First-principles data

Q: What does DFT-LDA give for ZrMoSnS6 (P3m1)?
A: The calculated band gap is 0.0 eV.

Q: What does HISS give for ordered Mn2Pd4Mg0.5Zn0.5Bi (C2/m)?
A: The calculated band gap is 0.0 eV.

Task: estimate the DD-PBE0 result for NaHS (P21/m) (on the lattice of NaHSe).
Answer: calculated band gap 5.3 eV

Task: estimate the HSEsol+SOC result for Au7Ni2 (P-31m) (-0.5% uniaxial strain along [1-100]).
Answer: calculated band gap 0.0 eV